DFT results

At the r²SCAN level, sulfur at the Σ3 (111) coherent twin boundary with a [1$\bar{1}$0] tilt axis in fcc iridium (substituted for Ir, areal solute concentration 1.3 atoms/nm²) shows a shortest sulfur-iridium distance of 2.34 Å, a Bader charge q$_B$ of the S impurity of -0.19 e and an additional expansion perpendicular to the boundary plane vs. the clean boundary of 0.01 Å.